At the RPBE level, Ni_6 on θ-TaN(0001) terminated by 1 ML NH at the next N sites (minimum-energy configuration found, non-reacted with the surface) (remark: the same calculation in r2SCAN+rVV10 missed its lab check; a much lower form may have been missed; a larger cell may hold a lower, longer shape; rests on an intact structure that is metastable against reacting with the surface; an idealized termination) shows a reaction energy for dissociation into adsorbed fragments of 3 and 3 atoms of 1.77 eV.